Simulation summary

When Zn(Si) in 4H-SiC (4H structure, hexagonal Si lattice site, charge-neutral, spin moment 2 μB per defect, 1×10²⁰ defects per cm³, orientation-averaged) is calculated with PBEsol (partly with r2SCAN force constants) + T-matrix and Boltzmann transport (remark: the same calculation in r2SCAN missed its lab check; leaves out scattering by the defect's spin or reorientation; rough, as its electronic state depends on the k-points; sensitive to a small gap between the defect's levels), the lattice thermal conductivity κL at 200 K is 275 W/m-K, the lattice thermal conductivity κL at 400 K is 122 W/m-K and the lattice thermal conductivity κL at 600 K is 83.9 W/m-K.